Computed values

At the r²SCAN level, C_i defect near the interface of nitrided SiO₂ on the (112̄0) face of 4H-SiC (0.9 Å into the 4H-SiC from interface 2, bonded to 1 O at charge +2, bonded to 1 N + 3 Si at charge -2) (remark: one site in one model; includes a wider rearrangement of the stack; the same calculation in HSE06 missed its lab check) shows a position of the -1/-2 charge transition level relative to the valence-band maximum of 4H-SiC of 2.60 eV.